Simulation summary

Ag3Cu (P-6m2) / GGA-PBEsol / mean atomic volume: 15.5 Å³/atom
Ga₄MgSr (P6/mmm) / GGA-PBEsol / mean atomic volume: 21.1 Å³/atom
Ga₂Ba₃ (P4/mbm), neutral missing Ga atom, supercell of 40 atoms, under barium-rich conditions / HSE (remark: doubtful: it includes the strain energy of another functional's geometry) / formation energy: 0.11 eV
Ba2CuO3 (Immm), Pd substituting for Cu, 1 in 5 / r²SCAN+SOC (remark: doubtful: it includes the strain energy of another functional's geometry) / substitutional energy: -0.26 eV
trigonal InNa₃Cl₆ (P-31c) / HSE / theoretical max. energy gap near EF: 5.360 eV / theoretical E_gap (HOMO-LUMO): 5.360 eV
Ni₇CoSi₂Ge₂ (Pm), Fe-on-Ni substitution (next to 1 Co, 1 Ge, 7 Ni and 4 Si), sublattice concentration 1/14 / SevenNet-l3i5 (machine-learned potential) / substitutional energy: 0.48 eV
InSiTe₃ (P-31m), Mo-on-In substitution, sublattice concentration 1/6 / rev-vdW-DF2 (remark: doubtful: the moment doesn't fit the electron count, so bands are partly filled on this k-mesh) / net μ_spin per cell: 2.494 Bohr magnetons / highest spin magnetic moment among all atomic sites: 1.913 Bohr magnetons
Ni₂Co₂TaZr (Imm2) / BEEF-vdW / E_form: -0.24 eV atom⁻¹
BiCd₇Se₈ (P-4m2), dopants on mutually distant sites / r²SCAN / closest separation of the Bi atom pair: 6.229 Å
MgBaAsH(101) surface (P4/nmm), d_slab = 11.9 Å / HSE / separation of the film's two opposite outermost atomic planes: 11.19 Å / shortest interatomic contact: 2.525 Å
In7GaTe2Se6 (Pm), neutral Se vacancy (site 1 of 6), 32-atom cell, from the pure elements / HSE06+D3(BJ) (remark: doubtful: it includes the strain energy of another functional's geometry) / formation energy: 3.08 eV
SrAsH(110) surface (P2₁/m), d_slab = 6.3 Å / HISS / theoretical bandgap: 2.27 eV
Zn₅HgSeTe₅ (Cm), neutral missing Te atom (site 2 of 5), supercell of 36 atoms / GW (G0W0@r²SCAN) / theoretical max. energy gap near EF: 1.438 eV / theoretical E_gap (HOMO-LUMO): 1.438 eV
Mg2PbS3, (11-20) film, about 8 Å thick (on the ordered crystal's own axes), with Sn for the outermost Pb / optB86b-vdW / EA: 3.58 eV
Rh₂Sc₇Se₂ (Imm2) / r²SCAN+SOC / theoretical bandgap: 0.00 eV
VCoS₃ (P2₁/m) / r²SCAN+rVV10 / near-Fermi-level density of states (DOS, window half-width ≈ 0.4 eV): 0.451 states/eV per atom
In₃ScCa₂O₈ (Cm) / r²SCAN+rVV10 (remark: doubtful: it includes the strain energy of another functional's geometry) / E_mix (ref. CaSc₂O₄ and CaIn₂O₄, both Cmcm): 8.891 meV per atom
MgCuP (P4/nmm) / r²SCAN / unit-cell parameter a: 3.828 Å / lattice parameter c: 6.128 Å
PtCoO2 (R-3m), P substituting for O, 1 in 14 / GGA-PBEsol / near-Fermi-level density of states (DOS, window half-width ≈ 0.4 eV): 0.583 states/eV per atom
Au₃Hf₂(001) surface (P4/nmm), d_slab = 14.9 Å / MACE-MPA-0 (machine-learned potential) / surface energy σ: 2.20 J/m2
AlCrLa₃S₇ (P6₃) / N12 (remark: doubtful: the moment doesn't fit the electron count, so bands are partly filled on this k-mesh) / highest spin magnetic moment among all atomic sites: 3.168 Bohr magnetons
InAg₂Tm(110) surface (Fm-3m), d_slab = 9.7 Å / GGA-PBEsol / near-Fermi-level density of states (DOS, window half-width ≈ 0.2 eV): 2.813 states/eV per atom / highest spin magnetic moment among all atomic sites: 1.328 Bohr magnetons
SrTe2 (Pnma), neutral Te vacancy (7-fold site), 24-atom cell / r²SCAN / mean outward displacement of first-shell atoms from the defect site: -0.024 Å / max. displacement of host atoms: 1.142 Å
TiScGe₄(010) surface (Amm2), d_slab = 7.5 Å / HSE / near-Fermi-level density of states (DOS, window half-width ≈ 0.2 eV): 0.429 states/eV per atom